{"compound": "Y2La4C3Se3", "space_group": "C2/m, No. 12", "method": "DFT (r2SCAN)", "average bond length from Y to its 3 closest atoms [Å]": 2.585, "average bond length from La to its 3 closest atoms [Å]": 2.738}
{"compound": "YHOS", "space_group": "P2_1/m, No. 11", "method": "DFT (r2SCAN)", "average bond length from Y to its 3 closest atoms [Å]": 2.351}